Simulation summary

Task: estimate the G0W0 with spin-orbit coupling result for Ga₄CdAs₄S [I-4].
Answer: calculated band gap 1.3 eV

Q: What does DFT (r2SCAN) give for GaCo₄Fe₇ [P4/mmm]?
A: The calculated band gap is 0.0 eV.

Task: estimate the hybrid DFT (HSE06) result for NpAgCsS₃ [Cmcm].
Answer: calculated band gap 2.0 eV

Task: estimate the hybrid DFT (HSE06) result for PbSrO₂ [P2₁/c].
Answer: calculated band gap 2.3 eV